Simulation summary

Bi5SbTe6 in P3m1
functional: GFN1-xTB (tight binding)
remark: without LO-TO splitting
ω_max(Γ): 195 cm^-1

MnSi3Tm in Cmmm
functional: PBE
formation energy from the elements: -0.42 eV atom⁻¹